{"formula": "clean (101) face of TiO₂ in the anatase structure", "case": "surface Ti atom (bonded to 5 O, and to Cl of the adsorbate; 0.6 Å below the adsorbate-free surface's top heavy atom) beside the adsorbed product of the step MoO2Cl2 → MoO2Cl* + Cl*, areal coverage of 0.86 per square nanometer", "xc": "HSE06 ΔSCF on r2SCAN+rVV10 geometries", "remark": "its lab check passed, but had no case like this; the product may have lower forms; less sure for a transition metal in a compound", "E_B(Ti 2p3/2) − E_B(substrate Ti 2p3/2) [eV]": 0.05}
{"formula": "an O vacancy near the interface of amorphous HfO2 on amorphous InGa3Zn2O8", "case": "0.7 Å into the amorphous InGa3Zn2O8 from interface 1, total charge +2, reaction: H in the O vacancy + H on a nearby anion → the vacancy + H2", "xc": "HISS + transition-state theory with a kT/h prefactor", "remark": "one path at one site in one model; the H2 is bound to the site; the reactants have a lower arrangement; not checked against measurements", "log10 of the zero-point-energy-corrected forward reaction frequency in Hz (s⁻¹) at 125 °C": -2.1, "log10 of the zero-point-energy-corrected forward reaction frequency in Hz (s⁻¹) at 400 °C": 4.2}
{"formula": "a-SiO₂ terminated by OH at an areal density of 4.1 nm⁻²", "case": "band of the O-H stretch of weakly hydrogen-bonded OH bonded to Si (one mode per cell) at the reacting site after the step O-H* + SiMe3Cl → O-SiMe3* + HCl, 1.5 nm² supercell", "xc": "r2SCAN+rVV10", "remark": "such values missed their lab check in r2SCAN+rVV10; one small patch, and a learned potential made the glass; the product may have lower forms", "harmonic frequency [1/cm]": 3780, "harmonic frequency of the deuterated isotopologue (D replacing H) [1/cm]": 2753}
{"formula": "clean Si(111)-2×2 with adatoms", "case": "band of the Si-Si stretch of SiH3 bonded to Si (mixed with the motion of the slab's own bonds; 2 modes per cell) at the reacting site after the step Si2H6(g) → SiH3* + SiH3* (at an adatom and the nearest rest atom (bare Si and bare Si)), 1.5 nm² supercell", "xc": "DFT (PBEsol)", "remark": "not checked against measurements; the product may have lower forms; less sure, as it couples to atoms that were held; rough, from few k-points", "IR band intensity per simulation cell (sum over both field directions parallel to the surface) [km/mol]": 0.1}
{"formula": "elementary step *CH₂CHCCH → *CHCHCCH + *H on the Ni/Si-terminated (010) facet of NiSi in the cell setting with b < a < c", "xc": "r2SCAN+rVV10//rev-vdW-DF2", "remark": "the same calculation in rev-vdW-DF2 missed its lab check", "forward barrier E_a,fwd, referenced to the adsorbed reactant [eV]": 1.01, "TS energy vs. gas-phase reactant [eV]": -2.91}
{"formula": "low-density a-InGaZnO₄ (5.24 g/cm³) with interstitial H", "case": "168-atom model no. 5, E_F = E_CBM, chemical potential from ½H₂", "xc": "r2SCAN meta-GGA", "remark": "a learned potential made the glass; not checked against measurements", "formation energy of the most favorable site in the +1 charge state [eV]": -1.07, "E_form at the most stable site (q = -1, hydride only for q = -1) [eV]": 0.67, "E_form at the most stable site (OH beside 2 trapped e⁻, q = -1) [eV]": 0.22}
{"formula": "extra Mg atom in porous OSG (SiCOH) with CH3:Si = 2:3", "case": "charge q = +2, average of all cells", "xc": "r2SCAN meta-GGA", "remark": "the glass is a bond-switching model", "Bader charge of Mg at the transition state of migration [e]": 1.78, "M_tot at the migration TS [μB]": 0, "nearest-neighbour distance of Mg at the migration saddle point [Å]": 1.97, "host strain energy at the saddle point of the hop [eV]": 1.98}
{"formula": "gaseous AsO2Cl", "case": "name: chlorodioxoarsenic", "xc": "ωB97M-V//ωB97X-D3(BJ)", "O 2p weight in the excess-electron MO of the relaxed anion [%]": 47, "As 4s weight in the excess-electron MO of the relaxed anion [%]": 18, "As 4p weight in the excess-electron MO of the relaxed anion [%]": 16, "Cl 3p weight in the excess-electron MO of the relaxed anion [%]": 13, "share of the attached electron's orbital in the relaxed anion not accounted for by the isolated atoms' occupied shells [%]": 5, "√⟨r²⟩ of the excess-electron orbital at the anion's equilibrium structure [Å]": 1.9}
{"formula": "Zn-site-doped InGaZnO₄ (R3m, Zr/(Zr + Zn) = 6.25 at.%, N_Zr = 7.7×10²⁰ cm⁻³)", "case": "host crystal with unmixed Ga and Zn layers at its undoped r2SCAN lattice constants, regularly spaced neutral dopants, without spin-orbit effects", "xc": "LAK on r2SCAN geometries", "remark": "the same calculation in HSE06 missed its lab check", "calculated doping-induced change in the separation of the host-like conduction and valence band edges [eV]": 0.064}
{"formula": "Cl⁻ binding to [Au(H₂O)₄]³⁺ in water to give [AuCl(H₂O)₃]²⁺ and H₂O", "xc": "r2SCAN-D4/SMD//B3LYP-D4 with no outer waters", "remark": "the same calculation in ωB97M-V/SMD missed its lab check; the method's mean absolute error on like measurements is 8.8 log units", "base-10 logarithm of the binding constant K at 25 °C": 28.1}
{"formula": "gas-phase dissociative ionization e⁻ + Ta(O)Me → TaO + CH3⁺ + 2 e⁻", "xc": "B2GP-PLYP-D3(BJ)//ωB97X-D3(BJ)", "remark": "not checked against measurements", "thermodynamic energy threshold E_thr at 0 K [eV]": 12.32}
{"formula": "GeH(GeH₃)₂–OH + H₃PO₄ reaction in water (Ge–O cleavage, cluster model of Ge)", "case": "extra explicit waters: 3, etchant: 1 M, mechanism: associative", "xc": "LC-ωPBE-D3(BJ)/SMD//B3LYP-D4", "remark": "this method missed its lab check; no saddle was found, so a constrained structure stands in for it", "Gibbs free energy of the first transition state (Ge-O bond formation) relative to the separated reactants at 25 °C [kJ mol⁻¹]": 44.8, "free energy of the second transition state (Ge–O bond breaking) relative to the isolated reactants at 25 °C [kJ mol⁻¹]": 11.2}
{"formula": "the reaction CH3N(CH)CCH2* → CH3N(CH)CCH* + H* on Al/Co-terminated CoAl(110)", "xc": "rev-vdW-DF2", "remark": "not checked against measurements", "energy change of the surface reaction, each species adsorbed on its own [eV]": -0.63}
{"formula": "gas-phase ion-pair formation e⁻ + SiHEt3 → SiEt3⁺ + H⁻ + e⁻", "xc": "r2SCAN-D4//ωB97X-D3(BJ)", "remark": "not checked against measurements", "thermodynamic energy threshold E_thr at 0 K [eV]": 9.19}
{"formula": "amorphous In-Zn oxide (In:Zn = 1:1)", "case": "O atom (neighbours Zn at 1.94 Å (which has 4 O), Zn at 2.06 Å (4 O), Zn at 2.16 Å (5 O), Zn at 2.19 Å (5 O), In at 2.36 Å (6 O)), defect-free, quenched sample 3, 1 eV broadening, energy scale calibrated to ZnO's measured peak", "xc": "LAK with a full core hole on r2SCAN geometries", "remark": "such values missed their lab check; a learned potential made the glass", "onset energy of the oxygen K-edge NEXAFS spectrum at the 0.25 Mb level [eV]": 531.71, "O K-edge absorption centroid position in the 528–548 eV window [eV]": 538.34, "O K-edge NEXAFS peak position (1st of 4) [eV]": 533.7, "absorption peak position E_peak at the O K edge (peak 2 of 4) [eV]": 539.7, "energy of the 3rd of 4 peaks in the O K-edge XAS spectrum [eV]": 544.6, "energy of the 4th of 4 peaks in the oxygen K-edge X-ray absorption spectrum [eV]": 546.4}
{"formula": "monoclinic HfO₂", "sg": "P2₁/c", "case": "Ti dopant on a Hf site, uncharged defects, mean over crystal directions", "xc": "HSE06 (partly with r2SCAN force constants) + T-matrix and Boltzmann transport", "remark": "the same calculation in r2SCAN missed its lab check; the host's anharmonic force constants fit less well than usual", "defect concentration at which κ_latt(300 K) is 10% below its defect-free value [per cm³]": 1.4e+20}
{"formula": "Ge(111) with 100% of its topmost atoms present as Ge–H (one H each)", "case": "band of the Ge-H stretch of GeH bonded to three Ge (9 modes per cell), 1.2 nm² supercell", "xc": "r2SCAN+rVV10", "intensity-weighted mean harmonic frequency [1/cm]": 2057, "fundamental frequency in the Morse oscillator model [1/cm]": 1976, "harmonic frequency of the deuterated isotopologue (D replacing H) [1/cm]": 1464}
{"formula": "amorphous In-Ga-Zn oxide (In:Ga:Zn = 5:1:3)", "case": "O atom (bonded to 3 In and 1 Zn; 3.47 Å from the defect) at interstitial H (charge +1; as a hydroxyl; nearest metals In at 2.3 Å, In at 2.5 Å, In at 2.6 Å, Ga at 2.6 Å and In at 3.2 Å)", "xc": "r2SCAN meta-GGA", "remark": "such values missed their lab check; a learned potential made the glass; the sign means little, as η is near 1", "oxygen-17 quadrupolar coupling C_Q [MHz]": 1.57, "asymmetry parameter of the nuclear quadrupole interaction": 0.97}
{"formula": "gaseous CO", "case": "name: carbon monoxide", "xc": "r2SCAN-D4//ωB97X-D3(BJ)", "adiabatic ionisation energy [eV]": 13.83}
{"formula": "vacancy-compensated La-doped Pca2₁ ZrO₂, La on 6.25% of cation sites and vacancies on 1.56% of O sites", "case": "biaxially strained (-2%) (111) film, one Zr₃₀La₂O₆₃ special quasi-random supercell, monodomain state, direction 1 the long axis and direction 3 the polar axis, with P measured from fluorite", "xc": "DFT (PBEsol)", "remark": "not checked against measurements", "elastic constant C44 [GPa]": 74, "elastic constant C55 [GPa]": 70, "elastic constant C66 [GPa]": 101}
{"formula": "the hcp Ru(0001) / 12.3 C atoms per nm² / hcp Ru(0001) junction", "case": "listed from the bottom up, close-packed rows parallel", "xc": "DFT (PBEsol)", "remark": "the same calculation in r2SCAN missed its lab check; an idealized interface", "lowest work of separation over all cuts [J m-2]": 5.19}
{"formula": "Ir", "sg": "Fm-3m", "case": "under a constant hydrostatic pressure of 4 GPa, in tension along [111], other stresses relaxed, stress and strain counted from the hydrostatic state", "xc": "DFT (PBEsol)", "remark": "past the first instability in r2SCAN", "σ_true at 10% tensile strain [GPa]": 48.0, "σ_true at 12.5% tensile strain [GPa]": 52.5, "σ_true at 15% tensile strain [GPa]": 54.6, "σ_true at 17.5% tensile strain [GPa]": 55.3, "σ_true at 20% tensile strain [GPa]": 55.1, "σ_true at 22.5% tensile strain [GPa]": 53.6}
{"formula": "gas-phase dissociative electron attachment e⁻ + SiH3(SiMe3) → SiH2(SiMe3)⁻ + H", "xc": "PBE0-D3(BJ)//ωB97X-D3(BJ)", "remark": "not checked against measurements", "thermodynamic energy threshold E_thr at 0 K [eV]": 2.10}
{"formula": "[RuO₄]- (solvent: water)", "case": "tetrahedral, doublet", "xc": "ωB97M-V/SMD//B3LYP-D4 with no outer waters", "Ru IAO atomic charge [e]": 1.95, "average IAO charge per oxo ligand [e]": -0.74, "Ru spin population": 0.53}
{"formula": "Ti atom dissolved interstitially in amorphous WN", "case": "relaxed from the largest voids, site-averaged", "xc": "r2SCAN meta-GGA", "remark": "a learned potential made the glass", "net Bader charge on Ti in the relaxed resting position [e]": 1.74, "Bader volume of Ti at rest [Å^3]": 8.8, "magnetic moment of Ti at its equilibrium site [μB]": 0.0, "separation of the titanium atom from its closest neighbor in the relaxed state [Å]": 1.97}
{"formula": "amorphous In-Ga-Zn oxide (In:Ga:Zn = 3:1:2)", "case": "In atom (bonded to 6 O at 2.15 to 2.28 Å), defect-free, quenched sample 4", "xc": "r2SCAN with semicore states", "remark": "such values missed their lab check, which had only other elements; a learned potential made the glass", "C_Q(¹¹⁵In) [MHz]": 190}
{"formula": "H adatom on a freestanding 2H-WTe₂ monolayer", "xc": "HSE06 hybrid DFT", "remark": "the same atoms are lower as another defect; such values missed their lab check", "(0/+) CTL above the VBM [eV]": 0.95, "(0/+) CTL below the CBM [eV]": 0.58, "(+1/0) charge transition level relative to the vacuum level [eV]": -4.05, "(-/0) CTL above the VBM [eV]": 1.28, "(-/0) CTL below the CBM [eV]": 0.25, "(0/-1) charge transition level relative to the vacuum level [eV]": -3.72}
{"formula": "vacancy-compensated Fe-doped Pca2₁ Hf₀.₅Zr₀.₅O₂, Fe on 6.25% of cation sites and vacancies on 1.56% of O sites", "case": "zero pressure, single Hf₁₅Zr₁₅Fe₂O₆₃ SQS realization, uniform (no nucleation or domain walls) switching via Pbcm with through-plane O displacement past the cations", "xc": "HSE06 on r2SCAN+rVV10 geometries", "remark": "not checked against measurements", "ferroelectric switching energy barrier [meV per formula unit]": 163.5}
{"formula": "gas-phase dissociation Y(tBu)Cl2⁺ → YCl2⁺ + tBu", "xc": "ωB97M-V//ωB97X-D3(BJ)", "remark": "not checked against measurements", "E_diss at 0 K [eV]": 1.83}
{"formula": "CH₃CH₂CH₂CH_ad → CH₃CH₂CH₂C_ad + H_ad on Al-terminated γ-TiAl (110)", "xc": "RPBE//rev-vdW-DF2", "remark": "not checked against measurements", "energy change of the surface reaction, each species adsorbed on its own [eV]": -0.30}
{"formula": "amorphous indium gallium zinc oxide with an atomic ratio of In:Ga:Zn = 10:1:1", "case": "In atom (neighbours O at 2.10, 2.14, 2.14 and 2.21 Å; H at 1.80 Å; nearest metal In at 3.32 Å; 1.8 Å from the defect) at an O vacancy holding one H (charge -1; as H on metal; the missing O was bonded to 4 In; nearest metals In at 1.7 Å, In at 1.9 Å, In at 2.2 Å, In at 3.1 Å and In at 3.7 Å)", "xc": "HSE06 on r2SCAN geometries", "remark": "such values missed their lab check, which had only other elements; a learned potential made the glass; it may ionize in a larger cell; metals trap two of the electrons, and in HSE06 such forms are almost never as stable as charge +1", "C_Q(¹¹⁵In) [MHz]": -161, "asymmetry parameter of the nuclear quadrupole interaction": 0.76}
{"formula": "gaseous BMe2(NSi2H6)", "case": "name: (disilylamino)dimethylborane", "xc": "ωB97M-V//ωB97X-D3(BJ)", "VIE [eV]": 10.00}